Simulation summary

Task: estimate the MACE-MPA-0 (machine-learned potential) result for Bi substituting for Te (4-fold site) in Tl2SnTe5 (Fmmm) (1 in 20) (remark: doubtful).
Answer: substitutional energy -0.1 eV

Task: estimate the r2SCAN result for the neutral tungsten vacancy (VW) (4-fold site) in KNdO$_8$W$_2$ (C2/m) (24-atom cell) (remark: doubtful).
Answer: calculated largest energy gap near the Fermi level 1.879 eV

Q: What does LDA give for Cu$_2$Mn$_2$Rb$_2$STe$_3$ (C2) (remark: not the ground state; doubtful: it includes the strain energy of another functional's geometry)?
A: The ΔE$_f$ is -0.4 eV/atom.

Task: estimate the optB88-vdW result for the (100) surface of Ba2Cu2Cd2S5 (C2/m) (6.6 Å film) (remark: doubtful: it includes the strain energy of another functional's geometry).
Answer: surface energy 0.7 J/m^2

Q: What does EV93 give for Al$_2$ScSi$_2$(0001) surface (P-3m1) (6.2 Å film)?
A: The vacuum work function is 3.9 eV.

Q: What does HSE06 give for the (110) surface of TaAuAg (P4/nmm) (8.1 Å film)?
A: The DOS within ~0.2 eV of E$_F$ is 0.532 states/eV per atom.

Task: estimate the HSE06 result for Pb$_3$S$_4$Sn (R-3m).
Answer: calculated E$_g$ (direct) 0.531 eV

Q: What does PBEsol give for InGaTe (P3m1)?
A: The bulk elastic modulus is 37 GPa.

Q: What does optB88-vdW give for AgLuSn(10-10) surface (P6$_3$mc) (8.0 Å film)?
A: The vacuum work function is 4.6 eV.

Task: estimate the r2SCAN result for the neutral bismuth vacancy (VBi) (next to 4 Bi, 4 Ca and 4 Sn) in Bi$_2$CaSn$_2$ (Cmcm) (30-atom cell, from the pure elements).
Answer: formation enthalpy 0.8 eV

Task: estimate the HSE06 result for HfNi$_2$Te$_3$(001) surface (C2/m) (14.2 Å film).
Answer: calculated energy gap 0.0 eV

Q: What does optB88-vdW give for a sheet of Sn2PtS5Se (remark: doubtful)?
A: The IP is 6.6 eV.